Computed values

| Crystal | Symmetry | Theory | Result |
|---|---|---|---|
| Rh2CuH2 (rhodium copper hydride) | I4/mmm | r²SCAN | site magnetic moment (max.) 0.32 Bohr magnetons; saturation magnetisation μ_0M_s 0.22 T; absolute value of the spin polarization at EF 47 %; lowest energy among non-FM spin configurations, referenced to FM 8.6 meV per magnetic atom |
| BaTh2Se6 (barium thorium selenide) | Immm | r2SCAN+rVV10, from the optical spectrum | free-carrier plasma frequency ωp 3.99 eV |
| Cs3Lu3Hf2S10 (cesium lutetium hafnium sulfide) | Cm | r2SCAN+rVV10 | magnetic moment per atom 0.00 μB/atom |
| Sr2OCN2 | R-3m | HSE | calculated direct band gap 5.06 eV |